Calculated properties

Calculations on a Si atom (bonded to 1 H at 1.45 Å, 1 O at 1.66 Å and 2 Si at 2.34 to 2.36 Å; bonded to the added H; 0.7 Å into the Si from the interface) at a regular Si-Si bond with added 2 H (charge 0; 1.2 Å into the amorphous SiO2 from the interface) in a stack of SiO2 on (001) silicon with HSE06 ΔSCF (remark: atoms' shifts narrowly missed their lab check; one small model of the interface; the frozen core made Si's shifts 12% too large in test molecules) yield an E_B(Si 2p, with defect) − E_B(Si 2p, same atom without defect) of -0.08 eV.
With HSE06 ΔSCF, we obtain for a Si atom (bonded to 3 C at 1.84 to 1.85 Å and 1 F at 1.84 Å; bonded to the added F; 0.9 Å into the 4H-SiC from the interface at the Si face (0001) of 4H-SiC) at an O vacancy with added F (charge +1; 0.9 Å into the amorphous SiO2 from the interface at the Si face (0001) of 4H-SiC) in a stack of SiO2/4H-SiC structure with polar interfaces (remark: atoms' shifts narrowly missed their lab check; one small model of the interface; the frozen core made Si's shifts 12% too large in test molecules) an E_B(Si 2p) − ⟨E_B⟩(Si 2p inside defect-free 4H-SiC) of 1.97 eV.
Calculations on a Si atom (bonded to 1 O at 1.65 Å, 1 Br at 2.25 Å, 1 Si at 2.31 Å and 1 Ge at 2.32 Å; bonded to the added Br; 0.8 Å into the Si0.75Ge0.25 from the Si0.75Ge0.25/SiO2 interface at the channel's upper face) at a Si dangling bond (backed by one Ge, one O and one Si) with added Br (charge 0; 0.2 Å into the Si0.75Ge0.25 from the Si0.75Ge0.25/SiO2 interface at the channel's upper face) in a stack of HfO2/SiO2 on Si0.75Ge0.25(001) strained to Si with HSE06 ΔSCF (remark: atoms' shifts narrowly missed their lab check; one small model of the interface; the alloy is an ordered stand-in; the frozen core made Si's shifts 12% too large in test molecules) yield a Si 2p XPS peak shift towards higher binding energy from the mean peak position inside defect-free Si0.75Ge0.25 of 1.59 eV.
Calculations on a Si atom (bonded to 2 Si at 2.36 to 2.48 Å and 1 Ge at 2.39 Å; 2.1 Å from the defect's centre; 6.3 Å into the Si0.5Ge0.5 from the interface) at a Si vacancy (charge 0; 7.7 Å into the Si0.5Ge0.5 from the interface) in a stack of coherent epitaxial Si0.5Ge0.5 film on Si(001) with PBEsol ΔSCF on HSE06 geometries (remark: atoms' shifts narrowly missed their lab check; one small model of the interface; the frozen core made Si's shifts 12% too large in test molecules) yield an E_B(Si 2p, with defect) − E_B(Si 2p, same atom without defect) of 0.00 eV, a ΔE_B^initial(Si 2p) vs. the same atom without the defect of 0.42 eV and a core-hole screening contribution to the Si 2p shift with respect to the same atom in the absence of the defect of -0.42 eV.